Substitutional Zn on the Co site (Zn(Co)) in TaNbCo (space group Fmmm) (1 in 12) was studied in r2SCAN, where its density of states N(E) averaged over approximately EF ± 0.4 eV equals 0.928 states/eV per atom.